DFT results

We ran r²SCAN on MnPt4Zn3 (space group I4/mmm) and found that its field gradient Vzz (Mn) is -2.45 ×10²¹ V/m², its field gradient's asymmetry (Mn) is 0.00, its quadrupole coupling size (Mn) is 19.6 MHz and its highest NQR line (Mn) is 5.87 MHz.